{"compound": "Sc3Cu6Ga5", "space_group": "Immm, No. 71", "method": "r²SCAN", "colour parameter L*": 77, "a* (CIELAB colour)": 4, "colour coordinate b*": 7, "metric chroma C*_ab": 8}
{"compound": "ScMgCuGa", "space_group": "F-43m, No. 216", "method": "r²SCAN", "colour parameter L*": 72, "a* (CIELAB colour)": 4, "colour coordinate b*": 3, "metric chroma C*_ab": 5}
{"compound": "AcH2", "space_group": "Fm-3m, No. 225", "method": "r²SCAN", "colour parameter L*": 71, "a* (CIELAB colour)": -22, "colour coordinate b*": 1, "metric chroma C*_ab": 22}
{"compound": "La2IrPdAs2O2", "space_group": "P-4m2, No. 115", "method": "r²SCAN", "colour parameter L*": 62, "a* (CIELAB colour)": -9, "colour coordinate b*": -5, "metric chroma C*_ab": 10}
{"compound": "Mg3CuZn2", "space_group": "Cmcm, No. 63", "method": "r²SCAN", "colour parameter L*": 92, "a* (CIELAB colour)": 1, "colour coordinate b*": -1, "metric chroma C*_ab": 2}
{"compound": "TiNi2Si3", "space_group": "I4/mmm", "method": "r²SCAN", "colour parameter L*": 78, "a* (CIELAB colour)": 1, "colour coordinate b*": 1, "metric chroma C*_ab": 1}
{"compound": "Pr2Ni2Cd", "space_group": "P4/mbm, No. 127", "method": "r²SCAN", "colour parameter L*": 83, "a* (CIELAB colour)": -1, "colour coordinate b*": 2, "metric chroma C*_ab": 3}
{"compound": "Sc2HfRh9", "space_group": "P4/mmm, No. 123", "method": "r²SCAN", "colour parameter L*": 86, "a* (CIELAB colour)": 1, "colour coordinate b*": 17, "metric chroma C*_ab": 17}
{"compound": "La2RuRhB2N2", "space_group": "P-4m2", "method": "r²SCAN", "colour parameter L*": 72, "a* (CIELAB colour)": 1, "colour coordinate b*": 7, "metric chroma C*_ab": 7}
{"compound": "Sc3MgPt2", "space_group": "P4/mmm, No. 123", "method": "r²SCAN", "colour parameter L*": 76, "a* (CIELAB colour)": 0.00, "colour coordinate b*": 14, "metric chroma C*_ab": 14}
{"compound": "Sr2CaMg3Sn4", "space_group": "P-4m2, No. 115", "method": "r²SCAN", "colour parameter L*": 75, "a* (CIELAB colour)": -1, "colour coordinate b*": -4, "metric chroma C*_ab": 4}
{"compound": "La2Rh3IrGa4", "space_group": "P-4m2, No. 115", "method": "r²SCAN", "colour parameter L*": 79, "a* (CIELAB colour)": -3, "colour coordinate b*": 1, "metric chroma C*_ab": 3}